First-principles data

We ran Tersoff (force field) on SiC3 in No. 115 (+1.5% (001) biaxial strain) and found that its volume per atom is 9 Å^3/atom.

When the Ta-Ru-Ni-Co compound Ta2Ru2NiCo3 in No. 12 is calculated with PBEsol, the volume per atom is 13 Å^3/atom.